DFT results

Q: What does HISS give for As_Ga near the Al2O3/cation-terminated In0.5Ga0.5As(001) interface (9.3 Å into the In0.5Ga0.5As from interface 2, the lower cation-terminated (001) face of In0.5Ga0.5As against Al2O3, at a site bonded to 4 As) (remark: one site in one model; the same calculation in HSE06 missed its lab check)?
A: The (+2/+1) charge transition level above the VBM of In0.5Ga0.5As is 0.28 eV and the (+1/0) charge transition level above the VBM of In0.5Ga0.5As is 0.62 eV.